With r2SCAN+D4, we obtain for Br2ClHRb4 in No. 10 (under uniaxial strain of -3% in the [001] direction) a volume per atom of 36 Å^3/atom.